Simulation summary

compound	symmetry	system	theory	remark	result
benzaldehyde adsorbed on β-Si3N4(0001) with 6.0 NH2 and 6.0 NH per nm²	-	intact molecule, surface coverage 0.67 nm^-2	HSE06-D3//r2SCAN+rVV10	not checked against measurements	adsorption energy (negative if bound) -0.58 eV
Ru	No. 194	H at an interstitial site, supercell, N$_{sites}$ = 96	r²SCAN	not checked against measurements	site preference ΔE = E(off-center H in V_Ru) − E(this configuration), with any replaced atom referenced to the bulk 2.34 eV
amorphous indium gallium zinc oxide with an atomic ratio of In:Ga:Zn = 10:1:1	-	O atom (bonded to 3 In and 1 Ga; 3.23 Å from the defect) at an O vacancy (charge 0; the missing O was bonded to 3 In; nearest metals In at 1.8 Å, In at 1.8 Å, In at 3.0 Å, In at 3.2 Å and In at 3.5 Å)	LAK on r2SCAN geometries	such values missed their lab check; a learned potential made the glass	C_Q(¹⁷O) -2.17 MHz
bare monoclinic HfO2(-111)	-	one impact of a neutral 15 eV Ar atom, incident along the normal, aimed at a point 0.1 Å from the highest Hf atom, on a line that passes 1.69 Å from O at the top and 0.10 Å from Hf 0.9 Å below the top, slab at 0 K, at the moment of the greatest force on the projectile	RPBE on r2SCAN geometries	not checked against measurements; one trajectory, not a mean	potential energy V (zero for the slab at rest with the projectile far away) 13.34 eV